Calculated properties

When Cs3BiSc2Te6 (C2/m) is calculated with r²SCAN+rVV10, the calculated bandgap is 1.8 eV. We ran r²SCAN+rVV10 on Sc5SnTe5 (C2/m) and found that its bulk modulus K is 57 GPa. We ran r2SCAN meta-GGA on Y6PtCu5 (Cmmm) and found that its volume per atom is 21 A^3/atom. We ran r2SCAN meta-GGA on Sr7CaRh2O12 (R32) and found that its n(Rh 4d) per atom summed over filled states is 7.0, its barycentre of the filled part of the Rh 4d band referenced to the valence band edge Ev is -3.38 eV, its n(O 2p) per atom summed over filled states is 5.2 and its barycentre of the filled part of the O 2p band referenced to the valence band edge Ev is -2.66 eV. We ran r²SCAN+rVV10 on SrIn2S4 (Fddd) and found that its average Bader volume of Sr is 19.3 Å³, its average Bader volume of In is 18.0 Å³ and its average Bader volume of S is 30.7 Å³. We ran r²SCAN+rVV10 on C8H12N2O4S2Zn (P21) and found that its elastic stiffness C11 is 24.9 GPa, its elastic stiffness C12 is 8.9 GPa, its elastic stiffness C13 is 13.8 GPa, its elastic stiffness C22 is 34.9 GPa, its elastic stiffness C23 is 23.2 GPa and its elastic stiffness C33 is 34.9 GPa. When La2PdGa8 (P4/mmm) is calculated with r2SCAN meta-GGA, the bare Drude plasma energy is 4.69 eV, the minimum unscreened plasma energy over polarizations is 3.21 eV, the lowest plasmon energy is 13.50 eV, the negative of the ratio of the real to the imaginary part of the permittivity at 633 nm is 0.35, the solar-weighted absorptance of an optically thick sample is 30 % and the fraction of daylight transmitted by a 10-nm-thick film is 15 %. We ran r2SCAN meta-GGA on LiY3Rh2 (P-3m1) and found that its mean Bader charge on lithium atoms is 0.81 e, its mean Bader charge on yttrium atoms is 1.43 e and its mean Bader charge on rhodium atoms is -2.55 e. When KTh2Se6 (Immm) is calculated with r²SCAN+rVV10, the elastic stiffness C44 is 13.0 GPa, the elastic stiffness C55 is 24.7 GPa and the elastic stiffness C66 is 27.5 GPa. When Ta2Ru3Rh3 (Pmmm) is calculated with r2SCAN meta-GGA (remark: metallic, and in good metals electrons carry most of the heat), the ratio of bulk modulus to shear modulus is 1.96, the longitudinal sound velocity vL is 5.92 km s⁻¹, the vt is 3.27 km s⁻¹, the mean acoustic wave velocity is 3.64 km s⁻¹, the Debye temperature θD is 445 K and the minimum lattice thermal conductivity κ_min is 1.2 W m⁻¹ K⁻¹. When MoN2F4 (P-1) is calculated with HSE06 hybrid DFT, the calculated bandgap is 2.3 eV. When Pd3Au2Zn2 (R-3m) is calculated with r2SCAN meta-GGA, the ε″ (interband, 3 eV) is 9.3 and the ε″ (interband, 5 eV) is 4.8. We ran r²SCAN+rVV10 on Ca5Ga2Sb6 (Pbam) and found that its elastic stiffness C11 is 81.9 GPa, its elastic stiffness C12 is 22.5 GPa, its elastic stiffness C13 is 22.0 GPa, its elastic stiffness C22 is 76.0 GPa, its elastic stiffness C23 is 28.0 GPa and its elastic stiffness C33 is 94.5 GPa. When NiPt8 (I4/mmm) is calculated with r2SCAN meta-GGA, the plasma frequency is 6.33 eV, the rms band velocity at the Fermi level is 4.71 ×10⁵ m/s, the ρ0λ product is 6.58 ×10⁻¹⁶ Ω m², the min. plasma freq. is 6.24 eV, the ωp,max is 6.52 eV and the ρ × λ (best axis) is 6.28 ×10⁻¹⁶ Ω m². We ran r²SCAN+rVV10 on the 121Sb Mössbauer spectrum of CsRbKSb (P-3m1) and found that its Sb Mössbauer isomer shift with respect to InSb is 0.87 mm/s, its quadrupolar coupling constant at the Sb nucleus is -0.86 mm/s, its electric field gradient (EFG) Vzz at antimony nuclei is 1.95 ×10²¹ V/m² and its ηQ(Sb) is 0.00. We ran r2SCAN meta-GGA on TiIr4Zn2Sn (P4/mmm) and found that its volume per atom is 15 A^3/atom.